Simulation summary

Measurements on As4O6 (Fd-3m) find a band gap of 4.0 eV (senarmontite type). Calculations on arsenolite (As₄O₆) with r2SCAN yield a computed smallest valence-to-conduction band separation at the same k-point of 4.62 eV. Calculations on Y_Nb in NbSe₂Cl₂ (space group P1̄, #2) with r2SCAN+rVV10, against HSE06's band edges yield an acceptor level position above E_v of 1.07 eV and a depth of the deepest CTL from the closest band edge of 0.80 eV. With HSEsol, we obtain for MgGeP2 (space group I-42d) a volume per atom of 21.6 Å3/atom. With r2SCAN, we obtain for KLiZnS₂ (space group I4̄m2, #119) a magnetic moment per atom of 0.00 μB/atom. Calculations on Nb2SiC (space group P63/mmc) (no spin) with r2SCAN yield a formation enthalpy of -0.61 eV atom⁻¹. With r2SCAN, we obtain for the (011̄2) face of Lu₂ScNi₉ (space group R3m, #160) a surface energy σ of 2.06 J/m². With optB86b-vdW, we obtain for CaBi₄Te₇ (space group P3̄m1, #164) a density of 7.13 g/cc. With r2SCAN+rVV10, we obtain for Mg₂Ag₅Cd (space group P4/mmm, #123) a density of 8.25 g/cc, a signed distance to the hull of all other phases (positive above) of 17 meV per atom, an atomization energy per atom of 2.72 eV atom⁻¹ and a DOS(E_F) of 0.26 per eV per atom. Calculations on K2SnSe3 (space group P21/c) with HSE06 yield a computed smallest valence-to-conduction band separation at the same k-point of 2.54 eV and a computed fundamental gap including spin–orbit effects of 2.48 eV. With BEEF-vdW, on RPBE's structures, we obtain for the (110) face of NbPd₂ (space group Immm, #71) (slab: large) an adsorption energy ΔE_ads of CO calculated with the BEEF-vdW functional of -1.52 eV. In the lab, Sr2GaSbO6 (I4/m) shows a density of 6.22 g/cm³ (tetragonal). With r2SCAN, we obtain for Sr2GaSbO6 (space group I4/m) a density of 6.30 g/cc, a signed distance to the hull of all other phases (positive above) of -13 meV per atom and an atomization energy per atom of 5.07 eV atom⁻¹. Calculations on the (010) face of BiGaSe₃ (space group Ama2, #40) with r2SCAN+D4 yield a surface energy σ of 0.10 J/m². As measured, ZnTa2O6 (Pbcn) has a band gap of 4.36 eV. With HSE06, we obtain for tri-α-PbO2-type ZnTa₂O₆ a computed band-gap energy of 5.47 eV. Calculations on BaCo₄O₈ (space group R3̄m, #166) with HSE06 yield a volume per atom of 13.0 Å3/atom. Calculations on NaNbWO₆ (space group Imma, #74) with HSE06 yield a computed smallest valence-to-conduction band separation at the same k-point of 4.45 eV, a density of 4.79 g/cc and a signed distance to the hull of all other phases (positive above) of 44 meV per atom. With r2SCANh, we obtain for HoBi₃Si₆O₁₈ (space group P3, #143) (nonmagnetic calculation) (remark: 4f levels left out) a computed smallest valence-to-conduction band separation at the same k-point of 5.13 eV. With r2SCAN, we obtain for Mg₅Ag₄ (space group I4/mmm, #139) a density of 5.52 g/cc, a signed distance to the hull of all other phases (positive above) of 3 meV per atom, an atomization energy per atom of 2.42 eV atom⁻¹ and a DOS(E_F) of 0.27 per eV per atom. With r2SCAN+rVV10, we obtain for Sc2NiSi (space group Amm2) a volume per atom of 17.3 Å3/atom. With r2SCAN, we obtain for the (110) surface of Nb2ReB2 (space group P4/mbm) a surface energy σ of 3.41 J/m². Calculations on Ti₆₃Ga (space group Fmm2, #42) with r2SCAN yield a bulk modulus B_0 of 118 GPa. Calculations on Zr2Rh (space group I4/mcm) with r2SCAN yield a G-modulus of 8.7 GPa and a Young's modulus of 25.4 GPa. With r2SCAN, we obtain for Cd₂Ge₂AsP₃ (space group C2, #5) a G-modulus of 37 GPa and a Young's modulus of 94 GPa. In experiments on NiSO4 (Cmcm), the formation enthalpy is -872.9 kJ/mol (298.15 K). Calculations on NiSO₄ (space group Cmcm, #63) with r2SCAN+U yield a formation enthalpy of -1.52 eV atom⁻¹. With HSE06, we obtain for CuHg2GaSe4 (space group I-4) a computed smallest valence-to-conduction band separation at the same k-point of 0.44 eV and a computed fundamental gap including spin–orbit effects of 0.35 eV.